Calculated properties

crystal	symmetry	system	theory	remark	result
zirconium trialuminide	I4/mmm	Ni_Al center, Al 4d site, D0_23 structure	r²SCAN + defect scattering theory	not checked against measurements	Δρ_0,avg/c in the dilute limit 18.8 μΩ cm per at.%; dilute-limit defect resistivity per at.% for current along a 12.7 μΩ cm per at.%; Δρ_0,c per at.% in the dilute limit 31.1 μΩ cm per at.%
amorphous In-Ga oxide (In:Ga = 1:1)	-	O atom (bonded to 1 In and 2 Ga; 3.48 Å from the defect) at an O vacancy (charge 0; the missing O was bonded to 1 In and 2 Ga; nearest metals Ga at 1.7 Å, Ga at 1.7 Å, In at 2.5 Å, In at 2.9 Å and Ga at 3.2 Å)	r2SCAN	such values missed their lab check; a learned potential made the glass	oxygen-17 quadrupolar coupling C_Q 3.92 MHz; electric-field-gradient (EFG) asymmetry η 0.34
Mg-substituted polar orthorhombic Hf₀.₅Zr₀.₅O₂ with Mg on 6.25% of cation sites and 3.12% of the O sites vacant to compensate it	-	(001) film, -2% biaxial strain, one Hf₁₅Zr₁₅Mg₂O₆₂ SQS	PBEsol	not checked against measurements	a-axis lattice constant 5.110 Å; b-axis lattice parameter 4.939 Å; c-axis lattice parameter 5.137 Å
MoI₃* → MoI₂* + I* on the Mo/Si-terminated (110) surface of tetragonal MoSi₂	-	-	harmonic transition-state theory on r²SCAN+rVV10//rev-vdW-DF2	the same calculation in rev-vdW-DF2 missed its lab check on barriers; the saddle has no imaginary mode on a rigid slab	log₁₀ of the forward rate constant k_f (s⁻¹) at 200 °C 6.4; log₁₀ of the forward rate constant k_f (s⁻¹) at 300 °C 7.4; log₁₀ of the forward rate constant k_f (s⁻¹) at 400 °C 8.1; log10 k_b (s⁻¹ per site, unit coverages) at 300 °C 9.9
intermediate in the aqueous oxidation of the Ge-Si bond of Ge(SiH3)2F-SiH3 (a cluster model of SiGe) by peracetic acid	-	3 further explicit waters, etchant at 1 mol/L, multistep oxidation; at this point: with the bond whole	B3LYP-D4/C-PCM	-	germanium–silicon separation along the bond to the leaving group 2.411 Å
0.25 ML O(hcp)/Ru(0001)-(2×2)	-	Hf atom (bonded to 4 Br, and to O and 2 Ru of the surface) of intact adsorbed HfBr4, adsorbed at a surface density of 0.99 × 10¹⁴ per cm²	r²SCAN ΔSCF on r²SCAN+rVV10 geometries	its lab check passed, but had no case like this; partly dissociated, with a bond stretched by over 18%; its calibration, in a metal, may not carry over; a bond of the surface opens; less sure for a transition metal in a compound	Hf 4f7/2 BE (vs. E_F, one-point calibration to experiment) 15.81 eV
Ag at the coherent Cu(111)–2 ML h-BN interface	-	substituting on the most open Cu site, one solute atom per 0.66 nm², matched at 1:1 surface cells, rotated by 0°, BN strained by 0.7% and 0.7%	r²SCAN+rVV10	not checked against measurements; an idealized interface, with no sites tried inside the BN	energy of the segregated solute minus that of the solute on a substitutional site in bulk Cu -0.52 eV
an isolated pair of neutral Zr and Pt atoms	-	lowest electronic state found, relative to the separate atoms	scalar-relativistic Hartree-Fock	not checked against measurements; lacks spin-orbit coupling, which matters here	E_int at R = 1.8 Å 3.414 eV; E_int at R = 2 Å -0.011 eV
amorphous In-Zn oxide (In:Zn = 1:1)	-	O atom (bonded to 1 In and 2 Zn; 2.63 Å from the defect) at an O vacancy holding one H (charge -1; as H on metal; the missing O was bonded to 2 In and 1 Zn; nearest metals In at 1.6 Å, In at 1.8 Å, Zn at 2.3 Å, In at 3.2 Å and In at 3.3 Å)	r2SCAN	not checked against measurements; a learned potential made the glass; the structure isn't a minimum in HSE06; it may ionize in a larger cell; metals trap two of the electrons, and in HSE06 such forms are almost never as stable as charge +1; without the cell's charged background, about 0.2 eV higher per unit of positive charge; with the core hole its sign may differ	initial-state O 1s core-level binding energy shift relative to the O average in the defect-free film -0.57 eV; defect-induced initial-state shift in the O 1s binding energy of the same atom -0.22 eV
CuAl	C2/m	0.2 at.% excess Al, cell with β = 125°	PBEsol + dilute-defect thermodynamics	the same calculation in r2SCAN missed its lab check on diffusion in compounds; a lower path may exist	E_a = E_f + E_m for diffusion along [001] mediated by Al antisite-vacancy pairs at 300 °C, effective value 1.37 eV; E_a = E_f + E_m for diffusion along [001] mediated by Cu antisite-vacancy pairs at 300 °C, effective value 3.78 eV
β-Si₃N₄(0001) surface terminated with 6.0 NH₂ and 6.0 NH per nm²	-	band of the symmetric N-H stretch of weakly hydrogen-bonded NH2 bonded to Si (2 modes per cell) at the reacting site before the step N-H* + SiMe2(NMe2)2 → N-SiMe(NMe2)2* + CH4, lateral cell size 1.5 nm²	r²SCAN+rVV10	such values missed their lab check in r2SCAN+rVV10	harmonic band position averaged over modes with intensities as weights 3498 cm^-1; harmonic wavenumber ν̃ of the deuterated analogue (D instead of H) 2529 cm^-1
splitting of a free NHBr molecule into neutral NBr and H fragments	-	-	CCSD(T)//ωB97X-D3(BJ)	not checked against measurements	bond dissociation energy at 0 K 3.40 eV
Ga/1T-HfSe₂ monolayer with one upper-face Se monovacancy (one Ga atom, no substrate)	-	-	RPBE on r²SCAN+rVV10 geometries	not checked against measurements; assumes that the spin changes freely	activation energy for passing through the sheet from above, starting from the landing site 2.09 eV; penetration barrier from below, relative to the landing site 2.01 eV
alpha-aluminium oxide	R3̄c	Oᵢ center, charge +1, spin 1/2, about C1 symmetry, nucleus: O with 4 Al at 1.88 to 1.94 Å, 2.3 Å from the atom with the most spin	DD-PBE0 on HSE06 geometries	-	a_iso(¹⁷O) -7.56 MHz; ¹⁷O dipolar hyperfine coupling T (A∥ = a_iso + 2T) -5.93 MHz; ¹⁷O quadrupolar coupling constant C_Q -2.75 MHz; site spin magnetisation (Voronoi-cell integration) 0.029 electrons
single copper adatom at the B-type step edge, with its triangular microfacet, on platinum (111)	-	-	PBEsol	the same calculation in r2SCAN+rVV10 missed its lab check on barriers	upper-terrace diffusion barrier (hopping) 0.179 eV; activation energy for adatom hopping along the foot of the step 0.323 eV; E_a for step descent by hopping (initial state at the upper step edge) 0.486 eV; Ehrlich–Schwoebel barrier for hopping (step-descent saddle energy minus terrace saddle energy) 0.275 eV; descent saddle-point energy for the exchange mechanism, relative to the upper-edge adsorption site 0.858 eV; Ehrlich–Schwöbel barrier via atomic exchange (saddle-point energy at the step minus that on the terrace) 0.647 eV
chlorine incorporated in place of oxygen in an amorphous oxide of In, Ga and Zn in the atomic ratio 10:1:1	-	four-coordinate oxygen site, bonds of 2.08, 2.11 and 2.52 Å to In and 2.09 Å to Zn before the defect is introduced	HSE06 (relaxed in HSE06)	a learned potential made the glass; not checked against measurements; one site in one model; may include the glass's own relaxation; includes a lasting rearrangement of the glass	(+/-) level's depth below the conduction band minimum -1.47 eV
the reaction CH2CH* → CH2C* + H* on Si-terminated NiSi2(111)	-	-	r²SCAN+rVV10//rev-vdW-DF2	not checked against measurements	reaction energy at infinite separation of the adsorbed species 0.62 eV
interstitial H in amorphous In-Zn oxide (In:Zn = 1:2)	-	156-atom sample no. 7	HSE06	a learned potential made the glass; the activation energy is too high, to judge by measurements; a lower path may be missing	long-range E_m from the lowest-energy site in the +1 charge state 1.30 eV
amorphous InGaZnO4 (cooled at 3 K/ps)	-	Ga atom (neighbours O at 1.87, 1.90 and 1.92 Å; H at 1.53 Å; nearest metal Ga at 2.96 Å; 1.53 Å from the defect) at an O vacancy holding one H (charge -1; as H on metal; the missing O was bonded to 3 Ga; nearest metals Ga at 1.9 Å, Ga at 2.4 Å, Ga at 2.5 Å, Ga at 2.7 Å and Zn at 3.4 Å)	r2SCAN	not checked against measurements; a learned potential made the glass; it may ionize in a larger cell; metals trap two of the electrons, and in HSE06 such forms are almost never as stable as charge +1; without the cell's charged background, about 0.2 eV higher per unit of positive charge; with the core hole its sign may differ	initial-state Ga 1s core-level binding energy shift relative to the Ga average in the defect-free film 0.23 eV; defect-induced initial-state shift in the Ga 1s binding energy of the same atom -0.09 eV
Mo(110) with one threefold-site O atom per two top-layer Mo atoms (2×1 periodicity)	-	Cl atom (in C3H7Cl2Si; bonded to Si; one of 2 alike) of reacted Si(nPr)Cl3 (split into C3H7Cl2Si (on O) and Cl (on Mo)), adsorbed at a surface density of 0.89 × 10¹⁴ per cm²	r²SCAN ΔSCF on r²SCAN+rVV10 geometries	its lab check passed, but had no case like this; other products may be lower	Cl 2p3/2 BE (vs. E_F, one-point calibration to experiment) 200.10 eV
CH₃NHCH(a) → CH₃NHC(a) + H(a) on the Si-terminated (111) face of CoSi₂	-	-	RPBE//rev-vdW-DF2	-	forward barrier E_a,fwd, referenced to the adsorbed reactant 0.81 eV
non-crystalline SiO₂ with 4.1 surface OH groups per square nanometer	-	MoCl5 adsorbed on a full inhibitor layer of dichlorodimethylsilane (bound by SiMe2Cl2 + H* → SiC2H6Cl* + HCl; 2.8 per nm²), lateral cell area: 1.45 nm²	rev-vdW-DF2//r²SCAN+rVV10	not checked against measurements; one patch of a glass that a learned potential made; the slab has a lower form	molecular ΔE_ads (negative for binding) -0.46 eV
an isolated pair of neutral S atoms	-	lowest electronic state found	scalar-relativistic r²SCAN	-	highest occupied molecular orbital energy at a separation of 0.45 Å -7.13 eV; highest occupied molecular orbital energy at a separation of 0.5 Å -6.87 eV; highest occupied molecular orbital energy at a separation of 0.6 Å -4.94 eV; highest occupied molecular orbital energy at a separation of 0.7 Å -3.14 eV; highest occupied molecular orbital energy at a separation of 0.8 Å -2.85 eV; highest occupied molecular orbital energy at a separation of 0.9 Å -3.28 eV
clean W(110) single-crystal surface	-	ordered monolayer of the thiol C6H6S (R-SH → RS* + ½ H2, R = phenyl), 3.54 molecules/nm², 1 per cell	rev-vdW-DF2	this kind of calculation missed its lab check	monolayer thickness (top atom of the uncoated surface to top atom of the molecules, excluding H) 5.0 Å
HF₂⁻-induced splitting of B(OH)₂-NHSiH₃ (SiBN model cluster) at its B–N bond under aqueous conditions	-	3 added explicit waters, c(etchant) = 1 mol/L, along the associative path	B3LYP-D4/C-PCM	this method missed its lab check	Gibbs free energy increase at 25 °C between the two points that define the ωB97M-V barrier 71.7 kJ mol⁻¹
free-standing (001) slab of polar orthorhombic (Pca21) HfO₂ with 8 cation layers	-	bulk polarization along c, pristine surfaces, named by the polarization of the unrelaxed slab	r²SCAN on r²SCAN+rVV10 geometries	not checked against measurements	relative energy of the parent bulk polymorph, referenced to bulk monoclinic P21/c 61.7 meV per cation
clean Cu(111) vs. methylated amorphous SiO₂ as a proxy for SiOCH, with Si-CH₃ and OH densities of 2.8 and 1.4 nm⁻²	-	initial uptake of HfCl4 after the inhibitor 3-hexyne (100 Pa; a layer with a one-molecule gap in each cell wherever it stays), precursor pressure of 10 Pa	transition-state theory on rev-vdW-DF2//r²SCAN+rVV10 (no better than guessing on published processes)	this method missed its lab check on sticking probabilities; first steps on ideal surfaces, not a film's selectivity; one patch of a glass that a learned potential made; the limits are for a further step that takes 1 s or no time; the slab may have a lower form; this approach missed its lab check on selectivity	lower limit of log_10[R_uptake(Cu(111))/R_uptake(SiOCH)] at 150 °C -7.3; lower limit of log_10[R_uptake(Cu(111))/R_uptake(SiOCH)] at 350 °C -8.7; upper limit of log10(R_Cu(111)/R_SiOCH) for uptake at 150 °C 1.5; upper limit of log10(R_Cu(111)/R_SiOCH) for uptake at 350 °C 2.3
gas-phase reaction ZnMe(GeH3) → ZnMe + GeH3	-	-	PBE0-D3(BJ)	-	Zn-Ge bond distance to the departing ligand in the reactant complex 2.377 Å; summed Wiberg-Mayer bond order to the departing ligand 0.61; compliance-based force constant of the bond that breaks 133 N/m; q_Bader(leaving ligand) in the reactant -0.21 e; electronic dissociation energy to unrelaxed fragments 291 kJ mol⁻¹
clean (111) facet of Cu	-	methoxo(methyl)bis(methylcyclopentadienyl)hafnium adsorbed on a full inhibitor layer of butylphosphonic acid (bound by BuPO3H2 → PC4H10O3* + ½ H2; 5.4 per nm²), lateral cell area: 1.48 nm²	r²SCAN+rVV10	not checked against measurements	molecular ΔE_ads (negative for binding) -0.56 eV
LaAg₃Al₂	P6/mmm	r²SCAN geometry	LAK	-	Sharvin conductance per unit area through the (0001) plane 0.541 ×10¹⁵ S/m²; Sharvin conductance per unit area through the (101̄0) plane 0.448 ×10¹⁵ S/m²; Sharvin conductance per unit area through the (112̄0) plane 0.459 ×10¹⁵ S/m²; Sharvin conductance per unit area through the (101̄1) plane 0.556 ×10¹⁵ S/m²
α-In₂Se₃ homobilayer in the AbBcA BaCcB configuration with both tetrahedrally coordinated sides at the outer surfaces	-	stacking listed bottom to top, anions in uppercase, under an out-of-plane electric field D/ε0, positive pointing up, fixed atomic positions, step = top minus bottom vacuum potential, excluding the drop of the applied field itself	HSE06 on r²SCAN+rVV10 geometries	not checked against measurements	electrostatic potential step at D/ε_0 = -2 V/nm -3341.0 mV; electrostatic potential step at D/ε_0 = 0 V/nm 13.2 mV; electrostatic potential step at D/ε_0 = 2 V/nm 3367.6 mV
the fourth transition state in the aqueous cleavage of the Si-N bond of Si(NHSiH3)3-NH2 (a cluster model of silicon nitride) by NH2O⁻	-	3 further explicit waters, etchant at 1 mol/L, associative path; at this point: Si-N breaks	B3LYP-D4/C-PCM	-	silicon–nitrogen separation along the bond to the leaving group 2.745 Å; unsigned wavenumber of the imaginary mode 88 cm^-1